Formula & Symmetry & Theory & DOS near E$_{F}$ (about ±0.2 eV) [states/eV per atom] \\
\hline
CaLaY$_{2}$Te$_{4}$ & P2/m & DFT-HSE06 & 0.447 \\